Compound	Symmetry	System	Method	Remark	Result
AlCoSi	F-43m, no. 216	neutral Co on the Al site (Co_Al), 24-atom cell, from the pure elements	rev-vdW-DF2	doubtful: it includes the strain energy of another functional's geometry	E_f 0.45 eV
In3YN4	Pm-3m, no. 221	neutral In vacancy (V_In), 32-atom cell	LDA	-	average DOS within approximately ±0.4 eV of the Fermi level 0.550 states/eV per atom
Sr2SeBr2	-	S on the Br site (S_Br) in a sheet, 1 in 14	r2SCAN+D3(BJ)	-	net spin magnetization integrated over the cell 1 μ_B; largest on-site spin moment 0.727 μ_B
ordered FrCl0.25Br0.75	Pm-3m, no. 221	neutral native Br interstitial (Br_i), 32-atom cell	PBEsol	-	net spin magnetization integrated over the cell 1 μ_B; largest on-site spin moment 0.427 μ_B
PdPtSi	Pm, no. 6	Ge on the Si site (Ge_Si) (site 3 of 3), 1 in 12	r²SCAN	-	average DOS within approximately ±0.4 eV of the Fermi level 0.207 states/eV per atom
Al2MgO4	Cmcm, no. 63	Sn on the Mg site (Sn_Mg), 1 in 6	mTASK	-	calculated largest gap near E_F 4.383 eV; calculated HOMO-LUMO energy gap ΔE_HL 4.383 eV
NiCO5	P1	sheet, 1 layer	rVV10	doubtful: the run may have ended in a false, metastable or unconverged electronic or spin state	total magnetic moment per atom 0.29 μB per atom
PdIr6Cr	P4/mmm, no. 123	-	PBEsol+DMFT	-	calculated band gap 0.00 eV
Ga3PAs2	P3m1, no. 156	neutral Ga vacancy (V_Ga) (site 4 of 6), 36-atom cell, from the pure elements	HSE06	doubtful: it includes the strain energy of another functional's geometry	E_f 4.18 eV
InGa3Se3S	-	Zn substituting for Ga (next to 1 In, 1 S and 2 Se) in a sheet, 1 in 12	MACE-MPA-0 (machine-learned potential)	-	substitutional energy 0.12 eV
SnAu2BaSb	I-4m2, no. 119	(100) slab, 7.1 Å film	r2SCAN+D3(BJ)-ATM	-	calculated band gap 0.00 eV
CrLi2NaO4	I-42m, no. 121	neutral Li on the Cr site (Li_Cr), 32-atom cell	PBEsol	-	average DOS within approximately ±0.4 eV of the Fermi level 0.363 states/eV per atom; degree of spin polarisation around E_F -39.87 %; net spin magnetization integrated over the cell 1.003 μ_B; largest on-site spin moment 0.244 μ_B